At the the RPA on formation and cohesion (on r²SCAN's orbitals) level, Zr₆RhTe₂ (P6̄2m, #189) (remark: from hcp Zr) shows an energy of formation from the elements within the RPA of -0.72 eV per atom. According to r²SCAN, RuAl₁₂ (Im3̄, #204) has a modulus of rigidity of 69 GPa and a modulus of elasticity in tension of 169 GPa. According to r²SCAN, ZrCoSi (Pnma, #62) (remark: not an altermagnet, but too close in energy to one to be ranked) has a maximum spin polarization of the current over all directions of 0.00 %, a maximum altermagnetic spin splitting of 0.00 eV and an average altermagnetic spin splitting of 0.000 eV. According to PBEsol+DMFT at 600 K with a fixed double counting, MgMn₂SnO₆ (R3, #146) (double counting: fixed, bands: pbesol, kelvin: 600) has a DMFT magnetic-ion character of the band-edge states (lesser of the two edge values, 0 if there is no gap or a broad band defines it) of 13 %. According to r²SCAN+U, Sr₂Cu(BO₃)₂ (P2₁/c, #14) has a density of 4.36 g/cc and an energy relative to the most stable decomposition products of -10 meV atom⁻¹. At the r²SCAN level, alpha-Ti₂Be₁₇ shows a ΔH_f of -0.2 eV per atom. At the derived from G0W0@HSE06 level, RaMo₂TeO₉ (P2₁, #4) shows a G0W0 correction to the HSE06 band gap of 1.03 eV. At the r²SCAN+rVV10 level, Hf₁₅SiO₃₂ (P1, #1) shows a mean atomic volume of 11 Å^3/atom.